Simulation summary

[r²SCAN ΔSCF on r²SCAN+rVV10 geometries] AlN(0001) with a 3:4 ratio of adsorbed F to top-layer Al, surface Al atom (bonded to 3 N, and to C of the adsorbate; 1.8 Å below the adsorbate-free surface's top heavy atom) beside reacted ZnEt2 (split into C2H5Zn (on F) and C2H5 (on Al)), coverage 1.00 per nm² (remark: its lab check passed, but had no case like this; the slab has an unscreened polarization field; the slab's own field lowers the top's lines by roughly 0.55 eV against the substrate's; other products may be lower): aluminum 2p3/2 core-electron binding energy shift (ΔCEBE) from the same level in the substrate = 0.46 eV, initial-state contribution to the substrate-referenced aluminum 2p3/2 binding-energy shift = 0.38 eV
[PBEsol ΔSCF on r²SCAN+rVV10 geometries] bare, unpassivated amorphous Al₂O₃, surface Al atom (bonded to 4 O; 2.4 Å below the adsorbate-free surface's top heavy atom) beside intact adsorbed AlCl3, coverage 0.90 per nm² (remark: its lab check passed, but had no case like this; one small patch, and a learned potential made the glass; partly dissociated, with a bond stretched by over 18%; a bond of the surface opens): aluminum 2p3/2 core-electron binding energy shift (ΔCEBE) from the same level in the substrate = 0.56 eV
[r²SCAN ΔSCF on r²SCAN+rVV10 geometries] clean TiN(100) surface, Al atom (in C4H10Al; bonded to 2 C, and to N and Ti of the surface) of the adsorbed product of the step AlEt3 → AlEt2* + Et*, coverage 0.86 per nm² (remark: not checked against measurements; the product may have lower forms): core-level Al 2p3/2 binding-energy shift (relative to Al bonded to 3 C in gaseous AlEt3, after adding the adsorbate-free surface's work function) = -3.74 eV, initial-state part of the Al 2p3/2 shift (relative to Al bonded to 3 C in gaseous AlEt3, after adding the adsorbate-free surface's work function) = -0.59 eV, final-state (screening) part of the Al 2p3/2 shift (relative to Al bonded to 3 C in gaseous AlEt3, after adding the adsorbate-free surface's work function) = -3.15 eV
[r²SCAN ΔSCF on r²SCAN+rVV10 geometries] amorphous SiO₂ with 4.1 F atoms/nm², Al atom (bonded to 3 Cl, and to O of the surface) of intact adsorbed AlCl3, coverage 0.69 per nm² (remark: not checked against measurements; one small patch, and a learned potential made the glass; the surface is metastable, as it has a lower form): E_B(Al 2p3/2) − E_B(Al 2p3/2 of Al bonded to 3 Cl in gas-phase AlCl₃) = -1.63 eV, initial-state contribution to the aluminum 2p3/2 chemical shift from aluminum with 3 bonded chlorine neighbours in AlCl₃ vapour = -0.94 eV, final-state relaxation contribution to the Al 2p3/2 chemical shift from aluminum bonded to 3 chlorine atoms in the free AlCl₃ molecule = -0.69 eV